DFT results

Calculations on Tl4MnIn3S8 in No. 166 with r²SCAN yield a nearest neighbours (Mn–S) of 2.56 Å, a nearest neighbours (In–S) of 2.64 Å and a nearest neighbours (Tl–S) of 3.16 Å.
Calculations on Ag8Au2Zn3 in No. 2 with r²SCAN yield a nearest neighbours (Ag–Zn) of 2.73 Å and a nearest neighbours (Ag–Au) of 2.77 Å.
Calculations on platinum trifluoride (PtF3) in No. 148 with r²SCAN yield a nearest neighbours (Pt–F) of 1.96 Å.
With r2SCAN+rVV10, we obtain for CaCdSnCl6 in P-31c a nearest neighbours (Cd–Cl) of 2.63 Å, a nearest neighbours (Ca–Cl) of 2.72 Å and a nearest neighbours (Sn–Cl) of 2.84 Å.